Computed values

formula  symmetry  case  method  remark  result
monoclinic ordered Na0.5Li0.5YO2  P2_1, no. 4  neutral Na-on-Y antisite (Na_Y) (site 2 of 2), 32 atoms per supercell, pure elements as reference  GGA-PBE  doubtful: it includes the strain energy of another functional's geometry  defect formation energy 8.7 eV
Hf2ZrTiN4Br4  Fmm2  -  PBE+D3(BJ)  -  mass density 5.915 g/cc; mean NN distance 2.271 Å; unit cell dimension a 7.037 Å; unit-cell parameter b 8.119 Å; cell length c 17.13 Å; mean bond length at the Zr site for 4-fold coordination 2.160 Å
CdZnS2  P3m1  (11-20) surface, 7.9 Å film  PBE0@PBE  -  theoretical Eg (direct) 3.948 eV
trigonal Sn2GeGa5  P3m1, no. 156  substitutional As impurity at the Ga site (As_Ga) (next to 7 Ga), 20% As doping  r²SCAN  -  DOS near EF (about ±0.4 eV) 0.341 states/eV per atom